First-principles data

1. NiPt2Co (P4/mmm): r2SCAN crystallographic density D$_x$ 15.83 g/cm3, average nearest-neighbor distance ⟨d$_{NN}$⟩ 2.638 Å, mean Ni–neighbor distance (12 nearest neighbors) 2.662 Å, mean Pt–neighbor distance (12 nearest neighbors) 2.662 Å
2. ordered PdS$_{0.5}$Se$_{0.5}$ (P$\bar{4}$m2): r2SCAN crystallographic density D$_x$ 6.619 g/cm3, average nearest-neighbor distance ⟨d$_{NN}$⟩ 2.370 Å, unit cell dimension a 3.583 Å, cell length c 6.327 Å, average Pd-site bond length (4 nearest neighbors) 2.391 Å
3. Ti6ZnSn (Pm-3): r2SCAN crystallographic density D$_x$ 5.770 g/cm3, average nearest-neighbor distance ⟨d$_{NN}$⟩ 2.598 Å, unit cell dimension a 5.138 Å, average Sn-site bond length (12 nearest neighbors) 2.886 Å
4. W$_2$Re$_2$S$_7$Se (P3m1): r2SCAN+D3(BJ) crystallographic density D$_x$ 7.982 g/cm3, average nearest-neighbor distance ⟨d$_{NN}$⟩ 2.405 Å, unit cell dimension a 3.181 Å, cell length c 24.77 Å, average Re-site bond length (6 nearest neighbors) 2.419 Å
5. Mg$_4$Cu$_4$As$_3$P (I4mm): r2SCAN crystallographic density D$_x$ 5.235 g/cm3, average nearest-neighbor distance ⟨d$_{NN}$⟩ 2.527 Å, unit cell dimension a 5.556 Å, cell length c 12.48 Å, mean As–neighbor distance (9 nearest neighbors) 2.676 Å, mean P–neighbor distance (9 nearest neighbors) 2.623 Å
6. Pd2PtSn (P4/mmm): r2SCAN crystallographic density D$_x$ 13.58 g/cm3, average nearest-neighbor distance ⟨d$_{NN}$⟩ 2.823 Å, mean Pt–neighbor distance (12 nearest neighbors) 2.834 Å, mean Pd–neighbor distance (12 nearest neighbors) 2.834 Å
7. Co$_3$PdMn$_4$ (Im$\bar{3}$m): r2SCAN crystallographic density D$_x$ 8.377 g/cm3, average nearest-neighbor distance ⟨d$_{NN}$⟩ 2.530 Å, unit cell dimension a 5.842 Å, average Pd-site bond length (8 nearest neighbors) 2.530 Å
8. Sr3PbS4 (P4/mmm): r2SCAN crystallographic density D$_x$ 4.536 g/cm3, average nearest-neighbor distance ⟨d$_{NN}$⟩ 3.004 Å, unit cell dimension a 4.260 Å, cell length c 12.07 Å, average S-site bond length (6 nearest neighbors) 3.014 Å
9. In$_2$S (P$\bar{3}$m1): r2SCAN crystallographic density D$_x$ 5.687 g/cm3, average nearest-neighbor distance ⟨d$_{NN}$⟩ 2.841 Å, unit cell dimension a 3.996 Å, cell length c 5.526 Å, average S-site bond length (6 nearest neighbors) 2.841 Å; vs expt.: In2S (phase not stated): density 5.87 g/cm³
10. Al$_5$N$_2$AsSb$_2$ (Cm): r2SCAN crystallographic density D$_x$ 4.290 g/cm3, average nearest-neighbor distance ⟨d$_{NN}$⟩ 2.113 Å, unit cell dimension a 12.64 Å, b-axis length 3.705 Å, cell length c 9.293 Å, ∠(a, c) of the conventional cell 121.1 deg
11. Ti$_4$C$_2$SnP (P$\bar{6}$m2): r2SCAN crystallographic density D$_x$ 5.515 g/cm3, average nearest-neighbor distance ⟨d$_{NN}$⟩ 2.295 Å, unit cell dimension a 3.177 Å, cell length c 12.58 Å, average Sn-site bond length (12 nearest neighbors) 3.068 Å
12. Mg$_2$CdZnS$_4$ (I$\bar{4}$2m): r2SCAN crystallographic density D$_x$ 3.276 g/cm3, average nearest-neighbor distance ⟨d$_{NN}$⟩ 2.396 Å, unit cell dimension a 5.670 Å, cell length c 11.18 Å, mean S–neighbor distance (4 nearest neighbors) 2.446 Å
13. ZrHf$_2$NbN$_4$ (P4/mmm): r2SCAN crystallographic density D$_x$ 10.76 g/cm3, average nearest-neighbor distance ⟨d$_{NN}$⟩ 2.229 Å, unit cell dimension a 3.190 Å, cell length c 9.054 Å, average Hf-site bond length (6 nearest neighbors) 2.259 Å
14. ZrTeHCl (R3m): r2SCAN+D3(BJ) crystallographic density D$_x$ 5.316 g/cm3, average nearest-neighbor distance ⟨d$_{NN}$⟩ 2.440 Å, unit cell dimension a 3.626 Å, cell length c 21.00 Å, average Cl-site bond length (6 nearest neighbors) 2.710 Å
15. NaLi$_3$Be$_2$Te$_3$S (Cm): HSE06 crystallographic density D$_x$ 3.733 g/cm3, average nearest-neighbor distance ⟨d$_{NN}$⟩ 2.460 Å, unit cell dimension a 12.89 Å, b-axis length 5.919 Å, cell length c 6.328 Å, ∠(a, c) of the conventional cell 118.5 deg
16. CdZn$_3$W$_4$O$_{16}$ (P2): r2SCAN crystallographic density D$_x$ 7.914 g/cm3, average nearest-neighbor distance ⟨d$_{NN}$⟩ 1.874 Å, unit cell dimension a 6.816 Å, b-axis length 5.783 Å, cell length c 6.925 Å, ∠(a, c) of the conventional cell 92.40 deg